Computed values

Within DFT-PBEsol, a 2D slab of ZrMo2O8 is found to have an enthalpy of formation of -2.40 eV/atom.
Within DFT-PBEsol, CdZnGe2O6 [#146] is found to have an enthalpy of formation of -1.60 eV/atom.